compound & space group & case & method & result \\
\hline
WS2 & - & free-standing 2D crystal, under an in-plane biaxial strain of +1.5% & GFN1-xTB (tight binding) & energy relative to the unstrained cell 5.654 meV/atom; mean in-plane stress, positive in tension 1.976 N/m \\
cubic SnSi7 & P-43m & -1% (001) biaxial strain & GGA-PBE & energy relative to the unstrained cell 2.053 meV/atom; mean in-plane stress, positive in tension -1.498 GPa \\
orthorhombic Pb6Sn2Se3Te5 & Amm2 & +1% (001) biaxial strain & GFN1-xTB (tight binding) & energy relative to the unstrained cell 5.010 meV/atom; mean in-plane stress, positive in tension 2.866 GPa \\
trigonal BiSbTe3 & P3m1 & +1.5% [11-20] uniaxial strain & rev-vdW-DF2 & energy relative to the unstrained cell 1.089 meV/atom; uniaxial stress, positive in tension 0.692 GPa \\